| Compound | Symmetry | System | Theory | Remark | Surface energy per unit area [J m-2] |
|---|---|---|---|---|---|
| K3SbSe4 | R3c | (21-31) surface | r²SCAN+rVV10 | - | 0.3 |
| Cu4 In1 Mg1(110) | F-43m, no. 216 | - | DFT-r2SCAN | - | 1.4 |
| Na2Y2B2TeO10 | P21/c | (010) surface | r²SCAN+rVV10 | - | 0.9 |
| Cr11 Mo5(20-1) | Pm, no. 6 | nonmagnetic calculation | DFT (LDA) | - | 3.6 |
| Ga1 Ge1 Mn2(100) | P21, no. 4 | - | DFT-r2SCAN | - | 1.1 |
| Ga1 Na3 P4 Sr3(0001) | P63mc, no. 186 | - | r²SCAN+rVV10 | - | 0.8 |
| Ge1 P1 Se1(001) | Pnna, no. 52 | - | r²SCAN+rVV10 | - | 0.1 |
| Ta2Be | I4/mcm | (101) surface | DFT-r2SCAN | - | 3.0 |
| Ag1 Te2 Tm1(10-11) | P-3m1, no. 164 | - | DFT-r2SCAN | may be polar | 0.5 |
| Ag3 B1 O3(10-14) | R-3c, no. 167 | - | r²SCAN+rVV10 | perhaps lowered by a distortion | 0.7 |
| As1 Ni1 Sc2(001) | P21/m, no. 11 | nonmagnetic calculation | DFT-PBEsol | - | 1.4 |
| Hf2 N1 Ti1(20-21) | P63/mmc, no. 194 | - | DFT-r2SCAN | - | 2.0 |
| Pr2Cu7Al3 | P2/m | (100) surface | DFT-r2SCAN | - | 1.5 |
| olivine-type Ca2SiSe4(100) | - | - | r²SCAN+rVV10 | - | 0.6 |
| B2 Fe5(20-1) | C2/c, no. 15 | - | r²SCAN+rVV10 | - | 2.9 |
| Ca1 Mg1 Nd1 O6 Ta1(11-3) | Pc, no. 7 | - | DFT-r2SCAN | - | 1.5 |
| Ge2 N2 Sr3(101) | P21/m, no. 11 | - | DFT-r2SCAN | - | 0.9 |
| corundum-type Ti2O3 | R-3c | (0001) surface | DFT-r2SCAN | - | 1.8 |
| B1 Li2 Pd3(110) | P4332, no. 212 | - | DFT-r2SCAN | - | 1.2 |
| Cu2 Se1 Si1 Te2(110) | Cmc21, no. 36 | - | DFT-r2SCAN | - | 0.3 |
| Ag2HgSiTeS3 | Cm | (111) surface | r²SCAN+rVV10 | - | 0.4 |
| As1 In1 Te3(0001) | R3m, no. 160 | - | r²SCAN+rVV10 | - | 0.1 |
| Al1 Ta1(010) | Cmmm, no. 65 | - | DFT-r2SCAN | - | 2.2 |
| Ta2Co3Si | P63/mmc | (10-10) surface | DFT-r2SCAN | - | 2.8 |